Simulation summary

Task: estimate the optB86b-vdW result for HfZr3Sb2As2 (P3m1, No. 156).
Answer: average DOS within approximately ±0.4 eV of the Fermi level 0.331 states/eV per atom

Q: What does HSE06+D3(BJ) give for a 2D sheet of MoReS3Se (Cm, No. 8) (3-layer-thick film)?
A: The average DOS within approximately ±0.2 eV of the Fermi level is 0.349 states/eV per atom.